First-principles data

r²SCAN+U predicts that RuTiMn2O6 (#73) has a net magnetic moment of 0.80 μB/atom. r²SCAN predicts that V4C2N (#13) has a net magnetic moment of 0.00 μB/atom. r²SCAN+rVV10 gives NdCsTe2 (#166) (remark: 4f moments left out) a net magnetic moment of 0.00 μB/atom. r²SCAN gives VTi2B6 (#191) a net magnetic moment of 0.00 μB/atom. r²SCAN gives PdRhSi (#62) a net magnetic moment of 0.00 μB/atom. GGA-PBE gives SnPtScLi (#216) a net magnetic moment of 0.00 μB/atom. GGA-PBE gives B2 AlPt (#221) a net magnetic moment of 0.00 μB/atom. r²SCAN+rVV10 gives NbCu2NaS4 (#40) a net magnetic moment of 0.00 μB/atom. r²SCAN gives VNiO3 (#12) a net magnetic moment of 0.00 μB/atom. r²SCAN gives MnCs2I4 (#11) a net magnetic moment of 0.00 μB/atom. r²SCAN+rVV10 predicts that GaZn2AuPo4 (#82) has a net magnetic moment of 0.00 μB/atom. r²SCAN predicts that GeF2 (germanium(II) fluoride) (#36) has a net magnetic moment of 0.00 μB/atom.